Simulation summary

AgNpO4 (P21/c, No. 14) by r2SCAN shifted to the HSE06 gap → refractive index n at 32° from [100] (λ = 589 nm) 2.61, refractive index for 589 nm light polarised parallel to the b-axis 2.64, 589 nm refractive index for polarization 51° off the c-axis 3.52
niobium trisulfide-I by r2SCAN+rVV10 shifted to the HSE06 gap → refractive index at 589 nm for light polarized along c 2.99, refractive index at 589 nm normal to the bc plane 3.14, refractive index for 589 nm light polarised parallel to the b-axis 4.07
Ba4TiIrO8 (Cmmm, No. 65) by r2SCAN shifted to the HSE06 gap → n (E ∥ a, λ = 589 nm) 2.38, refractive index for 589 nm light polarised parallel to the b-axis 2.30, refractive index at 589 nm for light polarized along c 2.35
Sr5Ru4O15 (P-3c1, No. 165) by r2SCAN shifted to the HSE06 gap → n⊥c (λ = 589 nm) 3.71, refractive index at 589 nm for light polarized along c 3.76
LiTl2AgS4 (I-4) by r2SCAN+rVV10 shifted to the HSE06 gap → n⊥c (λ = 589 nm) 2.99, refractive index at 589 nm for light polarized along c 2.96
cesium bismuth bromide (P-3m1, No. 164) by r2SCAN+rVV10 shifted to the HSE06 gap → n⊥c (λ = 589 nm) 2.19, refractive index at 589 nm for light polarized along c 2.20
Ba2Ac2Mn4O11 (Cmmm) by r2SCAN+U shifted to the HSE06 gap → n (E ∥ a, λ = 589 nm) 2.67, refractive index for 589 nm light polarised parallel to the b-axis 2.52, refractive index at 589 nm for light polarized along c 2.71
C24H28LiN8S4Sm (I-4) by r2SCAN+rVV10 shifted to the HSE06 gap → n⊥c (λ = 589 nm) 1.83, refractive index at 589 nm for light polarized along c 1.98
CaNbO3 (P-1, No. 2) by r2SCAN shifted to the HSE06 gap → 589 nm refractive index for polarization 34° off the c-axis 2.13, refractive index n at 54° from [100] (λ = 589 nm) 2.38, n(589 nm) at 26° from the b axis 3.41
KYCdCl6 (P-31c) by r2SCAN+rVV10 shifted to the HSE06 gap → n⊥c (λ = 589 nm) 1.72, refractive index at 589 nm for light polarized along c 1.70
BiSnO2F (P21/m, No. 11) by r2SCAN shifted to the HSE06 gap → 589 nm refractive index for polarization 6° off the c-axis 2.31, refractive index for 589 nm light polarised parallel to the b-axis 2.38, refractive index at 589 nm nearly normal to the bc plane 2.44
RbPTeO5 (P-1, No. 2) by r2SCAN shifted to the HSE06 gap → 589 nm refractive index for polarization 22° off the c-axis 1.67, refractive index at 589 nm nearly normal to the bc plane 1.80, n(589 nm) at 48° from the b axis 1.83
YAgMgTe3 (P21/m) by r2SCAN+rVV10 shifted to the HSE06 gap → refractive index for 589 nm light polarised parallel to the b-axis 3.76, refractive index n at 36° from [100] (λ = 589 nm) 3.79, 589 nm refractive index for polarization 22° off the c-axis 3.90
Mg3CrH8 (P212121, No. 19) by r2SCAN shifted to the HSE06 gap → n (E ∥ a, λ = 589 nm) 2.25, refractive index for 589 nm light polarised parallel to the b-axis 2.30, refractive index at 589 nm for light polarized along c 2.29
Rb4LaCe3S8 (R-3m, No. 166) by r2SCAN+rVV10 shifted to the HSE06 gap → n⊥c (λ = 589 nm) 2.08, refractive index at 589 nm for light polarized along c 1.97
Pb2InBr5 (P21/c, No. 14) by r2SCAN+rVV10 shifted to the HSE06 gap → refractive index at 589 nm for light polarized along c 2.53, refractive index for 589 nm light polarised parallel to the b-axis 2.54, n (E ∥ a, λ = 589 nm) 2.59
CsPbSeF (R-3m, No. 166) by r2SCAN shifted to the HSE06 gap + SOC → n⊥c (λ = 589 nm) 2.77, refractive index at 589 nm for light polarized along c 2.34
Y2NiPdO6 (P21/c, No. 14) by r2SCAN+U shifted to the HSE06 gap → refractive index at 589 nm nearly normal to the ab plane 2.58, refractive index n at 7° from [100] (λ = 589 nm) 2.60, refractive index for 589 nm light polarised parallel to the b-axis 2.67
PmZn3P3 (P63/mmc, No. 194) by r2SCAN shifted to the HSE06 gap → n⊥c (λ = 589 nm) 4.15, refractive index at 589 nm for light polarized along c 4.78
Tl2YBiSe4 (P2/m, No. 10) by r2SCAN shifted to the HSE06 gap + SOC → refractive index for 589 nm light polarised parallel to the b-axis 4.30, 589 nm refractive index for polarization 30° off the c-axis 4.49, refractive index n at 12° from [100] (λ = 589 nm) 4.47
KMnRhCl6 (P312, No. 149) by r2SCAN+U+rVV10 shifted to the HSE06 gap → n⊥c (λ = 589 nm) 1.92, refractive index at 589 nm for light polarized along c 1.86
Rb3Tl3AgCl8 (C2/m) by r2SCAN+rVV10 shifted to the HSE06 gap → refractive index for 589 nm light polarised parallel to the b-axis 1.91, 589 nm refractive index for polarization 60° off the c-axis 1.95, refractive index n at 25° from [100] (λ = 589 nm) 2.08
CaGdON (P4/mmm, No. 123) by r2SCAN shifted to the HSE06 gap → n⊥c (λ = 589 nm) 2.44, refractive index at 589 nm for light polarized along c 2.49
AgTeF5 (C2/c, No. 15) by r2SCAN shifted to the HSE06 gap → refractive index for 589 nm light polarised parallel to the b-axis 1.76, refractive index at 589 nm normal to the bc plane 1.80, refractive index at 589 nm for light polarized along c 2.41
TlBiCr2O8 (P-3) by r2SCAN shifted to the HSE06 gap → n⊥c (λ = 589 nm) 2.36, refractive index at 589 nm for light polarized along c 2.34
LiMnNpS4 (C2/c, No. 15) by r2SCAN shifted to the HSE06 gap → 589 nm refractive index for polarization 3° off the c-axis 1.86, refractive index for 589 nm light polarised parallel to the b-axis 2.57, refractive index at 589 nm nearly normal to the bc plane 2.56
Ba6RhAs2Br3 (C2/m) by r2SCAN+rVV10 shifted to the HSE06 gap → RI (λ = 589 nm, ⊥ ab plane) 3.26, n (E ∥ a, λ = 589 nm) 3.83, refractive index for 589 nm light polarised parallel to the b-axis 3.95
tetragonal PbTiO3 (P4mm) by r2SCAN shifted to the HSE06 gap → n⊥c (λ = 589 nm) 2.46, refractive index at 589 nm for light polarized along c 2.47 [experiment: refractive index = 2.5637 (at 1152 nm, in the basal plane, 298 K), refractive index = 2.7744 (at 488 nm, along c, 298 K)]
FeB4O7 (P21/m, No. 11) by r2SCAN+U shifted to the HSE06 gap → 589 nm refractive index for polarization 10° off the c-axis 1.75, refractive index at 589 nm nearly normal to the bc plane 1.76, refractive index for 589 nm light polarised parallel to the b-axis 1.78
fergusonite neodymium niobate by r2SCAN shifted to the HSE06 gap → refractive index for 589 nm light polarised parallel to the b-axis 2.07, refractive index at 589 nm nearly normal to the bc plane 2.11, 589 nm refractive index for polarization 7° off the c-axis 2.18
C22H32Na2O16 (P-1) by r2SCAN+rVV10 shifted to the HSE06 gap → 589 nm refractive index for polarization 42° off the c-axis 1.59, 589 nm refractive index for polarization 49° off the c-axis 1.71, n(589 nm) at 27° from the b axis 1.80
rhombohedral double perovskite Ba2BiTaO6 by r2SCAN shifted to the HSE06 gap + SOC → n⊥c (λ = 589 nm) 2.35, refractive index at 589 nm for light polarized along c 2.33